DFT results

α-cristobalite SiO2(101) terminated by 4.9 non-geminal single silanol groups per nm², reaction O-AlMe(OiPr)* + OH → O-Al(OH)(OiPr)* + Me (ligand's substitution by a radical; following O-H* + AlMe2(OiPr) → O-AlMe(OiPr)* + CH4; the grafted Al is bonded to one O and one OH of the surface), periodic surface cell, 1.63 nm² | RPBE//r2SCAN+rVV10 (remark: not checked against measurements; a barrierless path may exist; an electron probably moves on adsorption; the saddle may be that of another motion; the surface has already gained unpaired spins) | activation barrier relative to the adsorbed state 0.53 eV